PET-OMAD-S (machine-learned potential) gives Al1 As1 Se1 Zn1 (No. 160) a minimum optical phonon frequency ω_min at the Γ point (imaginary modes negative) of 60.02 cm-1. evGW0@PBEsol gives H4 Pd1 Sr1 (No. 71) (+1.5% shear, axes [001] and [100]) a calculated band-gap energy of 2.92 eV. DFT-PBEsol predicts that Ba3 Fe2 O9 Pb1 (No. 164) (remark: not the ground state) has a calculated band-gap energy of 0.00 eV. TM predicts that Cu4 P2 Sr1 (No. 166) has an E_f of -0.43 eV per atom. PBEsol+DMFT gives Fe5 Hf1 (No. 216) (uniaxial ε_[110] = +3.6%, ε⊥ = 0) a largest long-lived d-shell local moment in the paramagnetic state of 2.574 Bohr magnetons and a largest equal-time local magnetic moment of any d shell of 2.793 Bohr magnetons. MACE-MPA-0 (machine-learned potential) gives B2 Ba5 O6 P2 Sr1 (No. 187) an arithmetic mean of the Voigt and Reuss shear moduli of 30.03 GPa, a Hill-averaged Young's modulus of 73.94 GPa, a frequency of the highest optical mode at Γ in the computed cell of 1169 cm-1, a formation energy referenced to the P63/mmc phases of Sr3BPO3 and Ba3BPO3 of -4.842 meV per atom, a Poisson's ratio (Hill) of 0.231 and a polycrystalline longitudinal sound velocity of 4.334 km s⁻¹. DFT-PBEsol predicts that Au2 Nb1 (No. 139) has an E_f of -0.17 eV per atom. OFR2 predicts that Ag3 Cu1 Ni1 (No. 8) has an electronic DOS in a window of about ±0.2 eV centered on the Fermi energy of 0.432 states/eV per atom. PBE0-1/3 predicts that Co2 P2 Sr1 (No. 154) (same cell size and shape as SrIr2P2) (remark: doubtful) has a calculated band-gap energy of 1.49 eV. PBE0-1/3 gives Bi1 O3 Sb1 (No. 33) (-1.5% [100] uniaxial strain) a calculated band-gap energy of 4.71 eV. MS-B86bl gives CaCd2Ag2 (I4/mmm) an electronic DOS in a window of about ±0.2 eV centered on the Fermi energy of 0.440 states/eV per atom. r2SCAN0 predicts that Mg1 Pb1 Se1 Te1 (No. 160) has a calculated direct band gap of 2.304 eV. PET-OMat-S (machine-learned potential) predicts that Ag1 Cd1 In1 Se3 (No. 8) has a minimum optical phonon frequency ω_min at the Γ point (imaginary modes negative) of 29.43 cm-1, a lattice thermal conductivity at 300 K, averaged over x, y and z of 1.669 W/mK and an average lattice thermal conductivity of the isotopically pure crystal at 300 K of 1.675 W/mK. SOGGA predicts that O4 Si1 W1 (No. 109) has an E_f of -2.16 eV per atom. DFT-PBEsol gives Sb2 Sc3 (No. 166) an electronic DOS in a window of about ±0.2 eV centered on the Fermi energy of 0.975 states/eV per atom, an arithmetic mean of the Voigt and Reuss shear moduli of 31.04 GPa, a Hill-averaged Young's modulus of 79.30 GPa, an elastic stiffness constant C11 of 93.22 GPa, an elastic stiffness constant C12 of 41.01 GPa and an elastic stiffness constant C13 of 37.90 GPa. r2SCAN+D3(BJ) predicts that InAlTe3 (Cmc21) has a calculated band-gap energy of 0.89 eV.